compound  space group  system  method  remark  result
diamond(111) with a full monolayer of H on the top C atoms, one each  -  etch step (*C)3CH + Cl(g) → (*C)3C• + HCl(g) (Cl• taking H), A = 0.88 nm² per surface cell  HSE06-D3(BJ)//r2SCAN+rVV10  not checked against measurements; its electronic state is in doubt; the gas has taken charge in one state, which semilocal DFT tends to put too low; without the halogen atom's spin-orbit coupling  adsorption energy before reaction (negative if bound) -0.78 eV
periclase (MgO)  -  Mg vacancy neighboring a Ti atom occupying a Mg lattice site (V_{Mg}–Ti_{Mg}), charge +1, spin 1/2, about Cs symmetry, nucleus: O with 6 Mg at 2.08 to 2.14 Å, 2.93 Å from the atom with the most spin  DFT-HSE06  HSE06, which gave the structure, may spread the hole too far  principal ¹⁷O hyperfine value (smallest in size) 3.38 MHz; principal ¹⁷O hyperfine value (middle in size) 3.41 MHz; principal ¹⁷O hyperfine value (largest in size) -15.3 MHz; core-polarization part of the isotropic ¹⁷O hyperfine coupling 5.07 MHz
In2O3 (amorphous)  -  O atom (neighbours In at 2.09 Å (which has 5 O), In at 2.15 Å (5 O), In at 2.19 Å (5 O), In at 2.31 Å (6 O)), defect-free, melt-quenched sample 7, broadened by 1 eV, energy scale aligned to the experimental peak of ZnO  r2SCAN with a full core hole  such values missed their lab check; a learned potential made the glass  onset of the O K-edge absorption (where the cross-section reaches 0.25 Mb) 531.34 eV; centroid of the O K-edge absorption (over 528 to 548 eV) 538.65 eV; peak energy of the O K-edge absorption (1st of 2 peaks) 532.9 eV; peak energy of the O K-edge absorption (2nd of 2 peaks) 539.8 eV
w-AlN  -  Ti atom occupying an Al lattice site neighboring a Hf atom occupying an Al lattice site (Ti_{Al}–Hf_{Al}), charge 0, spin 1, about C1 symmetry, nucleus: Al with 4 N at 1.87 to 1.90 Å, 5.32 Å from the atom with the most spin  DFT-HSE06  -  quadrupole coupling eQVzz/h of ²⁷Al -2.98 MHz; field-gradient asymmetry η 0.40; net spin on the atom (in its Voronoi cell) 0.005 electrons; net s spin on the atom (in its PAW sphere) 0.002 electrons; net p spin on the atom (in its PAW sphere) 0.002 electrons; net d spin on the atom (in its PAW sphere) 0.001 electrons
bilayer of α-In2Se3-type Al2Te3 (fourfold side down) on α-In2Se3-type Al2Te3 (fourfold side up) in AcBbA BaAcB stacking  -  stacking listed bottom to top, anions in uppercase  optB86b-vdW  not checked against measurements  interlayer shear mode of rigid layers 11.0 cm-1; interlayer breathing mode of rigid layers 21.2 cm-1
low-density amorphous InGaZnO4 (5.24 g/cm³)  -  Ga atom (bonded to 4 O; 2.83 Å from the defect) at an O vacancy (charge +2; the missing O was bonded to 1 In, 1 Ga and 1 Zn; nearest metals Ga at 2.4 Å, In at 2.5 Å, Zn at 2.6 Å, Ga at 2.8 Å and Zn at 3.3 Å)  DFT-r2SCAN  such values missed their lab check; a learned potential made the glass  quadrupole coupling C_Q of ⁷¹Ga -13.1 MHz; field-gradient asymmetry η 0.59
CH3CH(CH3)OH(ads) → CH3CH(CH3)O(ads) + H(ads) on Ir(111) at a CH2CHCH2 precoverage of 2.9 nm⁻²  -  lateral cell area: 1.03 nm²  harmonic transition-state theory on RPBE//rev-vdW-DF2  any barrier to entering the layer is left out; may be too fast, as any rise to the separated fragments isn't counted  log10 of the reaction probability per collision from the gas (300 °C, if the layer doesn't block it) -17.3
Al  Fm-3m  randomly placed Ag atoms on Al sites, 5.8 per 100 lattice sites  DFT-PBEsol  -  shortest distance from Ag to the nearest Ag 2.90 Å; shortest distance from Ag to the nearest Al 2.80 Å; shortest distance from Al to the nearest Al 2.81 Å